IrIn$_2$ (space group Fm-3m, No. 225), neutral Ir$_{\mathrm{In}}$ center, 24-atom cell
functional: r2SCAN
mean radial shift ⟨Δr⟩ of the defect's first neighbours (negative if inward): -0.141 Å
largest host-atom relaxation distance: 0.141 Å

Al$_7$BSb$_8$ (space group Imm2, No. 44)
functional: HSEsol
calculated band gap: 0.74 eV

Ni$_3$AgIn$_2$ (space group P-6m2, No. 187), Si$_{\mathrm{In}}$ center (6-fold site), 1 in 12
functional: PBEsol
ΔE$_{sub}$: -0.50 eV

NiAg8 (space group I4/mmm), Pt substituting for Ag (next to 10 Ag and 2 Ni), 1 in 24
functional: r2SCAN
ΔE$_{sub}$: -0.25 eV

Rb$_2$K$_2$BeAs$_2$, film, in (11-20) orientation,, about 8 Å thick (on the ordered crystal's own axes), with Mg for the outermost Be
functional: SOGGA
conduction band minimum below the vacuum level: 2.59 eV

AgIn8 (space group I4/mmm)
functional: PBEsol
formation energy per atom: 0.02 eV/atom

ZnIn2SnO6 (space group R3), Sb substituting for Sn, 1 in 7
functional: PBEsol
remark: doubtful
ΔE$_{sub}$: 1.05 eV

BaSrPt2Sn6 (space group Amm2)
functional: r2SCAN
average distance d$_{avg}$ from Sr to the 17 nearest atoms: 3.721 Å

Cs$_3$Au$_2$Br (space group P4/mmm, No. 123)
functional: vdW-DF2
hole conductivity effective mass (directional harmonic mean): 0.450 m₀

MgRuO3 (space group P6322)
functional: N12
B$_0$: 136 GPa

HfFeGe (space group P4/nmm, No. 129)
functional: PBEsol
B$_0$: 154 GPa

Ga$_2$SeS (space group Pmn2$_1$, No. 31), As$_{\mathrm{Se}}$ center (site 1 of 2), 1 in 8
functional: r²SCAN+D3(BJ)
ΔE$_{sub}$: 1.74 eV

Cu$_2$Co$_2$TiSnSe$_8$ (space group C2/m, No. 12)
functional: PBEsol
formation energy per atom: -0.44 eV/atom

TaMoSiC3 (space group P3m1), Ge substituting for C (next to 3 Mo and 1 Ta), 1 in 12
functional: r²SCAN+SOC
ΔE$_{sub}$: 0.84 eV

alpha-TiCu$_4$
functional: PBEsol
DOS within ~0.4 eV of E$_F$: 0.562 states/eV per atom

Sr$_2$Pt$_4$Zn$_3$In (space group P-4m2, No. 115)
functional: HISS
DOS within ~0.4 eV of E$_F$: 0.268 states/eV per atom